Simulation summary

Crystal & Theory & Energy change from the start [eV] \\
\hline
Si: the Si(001) surface with 6 O added, structure 3bacde & PBEsol & -7.49 \\